crystal; symmetry; theory; magnetization M [μB per atom]
layered lithium chromite; R-3m, No. 166; r²SCAN; 0.75
intermetallic Zr2NbCo6Sn3; Immm, No. 71; r²SCAN+rVV10; 0.58